Ti5In2Sn (I4/mmm) by SevenNet-0 (machine-learned potential) → formation energy from the elements -0.3 eV/atom
Cu₅Co₂PtNi₆ intermetallic (#8) by r2SCAN meta-GGA → formation energy from the elements 0.1 eV/atom
IrCuB (Fdd2) by HSE06 hybrid DFT (remark: doubtful: it includes the strain energy of another functional's geometry) → formation energy from the elements -0.3 eV/atom
BiVO4 (C2) by r2SCAN meta-GGA → formation energy from the elements -2.1 eV/atom
Mn5FeCo6 (Cmmm) by r2SCAN meta-GGA → formation energy from the elements -0.2 eV/atom
HfTiCoIn intermetallic (#99) by r2SCAN meta-GGA (remark: doubtful: it includes the strain energy of another functional's geometry) → formation energy from the elements -0.3 eV/atom
Ag₂HgBr₄ (silver mercury bromide) (#121) by r2SCAN+SOC (remark: doubtful: it includes the strain energy of another functional's geometry) → formation energy from the elements -0.6 eV/atom
SrRh₂O₆ (strontium rhodium oxide) (#162) by DFT (PBEsol) (remark: doubtful) → formation energy from the elements -1.2 eV/atom
Ti₂CoNi intermetallic (#38) by r2SCAN+rVV10 → formation energy from the elements -0.3 eV/atom
Sr2Ag2Ge (C2/c) by PET-OMAD-S (machine-learned potential) → formation energy from the elements -0.4 eV/atom
ZrIr₂Zn intermetallic (#225) by rev-vdW-DF2 (remark: doubtful: it includes the strain energy of another functional's geometry) → formation energy from the elements -0.6 eV/atom
YSbS3 (P21/m) by r2SCAN meta-GGA → formation energy from the elements -1.3 eV/atom
ordered TiSnS₀.₅Se₃.₅ (#8) by r2SCAN+D3(BJ) → formation energy from the elements -0.8 eV/atom
Rh4AlGa3Ge2 (Cm) by DFT (PBEsol) → formation energy from the elements -0.6 eV/atom
ordered Ca₄Mg₀.₅Zn₂.₅ (#38) by r2SCAN meta-GGA → formation energy from the elements -0.1 eV/atom
ordered Ta₀.₅Nb₀.₅P₂ (#2) by r2SCAN meta-GGA → formation energy from the elements -0.8 eV/atom